TaN (100) [Fm$\bar{3}$m] covered by SrTl (100) [Pm$\bar{3}$m] / r²SCAN+rVV10 / work per unit area to separate the interface into two free surfaces: 1.33 J/m² / minimum interfacial distance: 2.55 Å / contact potential difference Φ(film) − Φ(substrate): 0.872 eV
Fdd2 Sr3P4(110) on P4mm BaTiO3(100) / r²SCAN+rVV10 with HSE06 band edges / valence-band offset (film minus the substrate): 2.80 eV / conduction-band offset (film minus the substrate): 1.02 eV
AgInS$_{2}$ (101) [I$\bar{4}$2d] on a CuRhO$_{2}$ (01$\bar{1}$2) [R$\bar{3}$m] substrate / r²SCAN+rVV10 with HSE06 band edges / valence-band offset (film minus the substrate): 0.183 eV / conduction-band offset (film minus the substrate): -0.654 eV
Y$_{3}$TaO$_{7}$ (110) [C222$_{1}$] on a CeO$_{2}$ (111) [Fm$\bar{3}$m] substrate / r²SCAN+rVV10 with HSE06 band edges / valence-band offset (film minus the substrate): -0.196 eV / conduction-band offset (film minus the substrate): 1.39 eV
Fm-3m Au(110) on F-43m Li2AgSb(110), fit 3 / r²SCAN+rVV10 with HSE06 band edges (remark: this method failed a lab check: a barrier's change between two metals on one substrate) / n-type barrier height: 0.958 eV / p-type barrier height: -0.293 eV
Ca$_{3}$Ti$_{2}$O$_{7}$ (100) [Cmc2$_{1}$] on a HfGeTe$_{4}$ (010) [Cmc2$_{1}$] substrate / r²SCAN+rVV10 with HSE06 band edges / valence-band offset (film minus the substrate): -1.61 eV / conduction-band offset (film minus the substrate): 1.77 eV
BaCO$_{3}$ (101) [Pnma] covered by YZn (100) [Pm$\bar{3}$m] / r²SCAN+rVV10 with HSE06 band edges (remark: this method failed a lab check: a barrier's change between two metals on one substrate) / n-type barrier height: 0.646 eV / p-type barrier height: 5.62 eV
InP (110) [F$\bar{4}$3m] covered by AlInP$_{2}$ (100) [P$\bar{4}$m2] [zincblende (110)] / r²SCAN+rVV10 / work per unit area to separate the interface into two free surfaces: 1.94 J/m² / minimum interfacial distance: 2.38 Å / potential step due to the interface dipole: 0.147 eV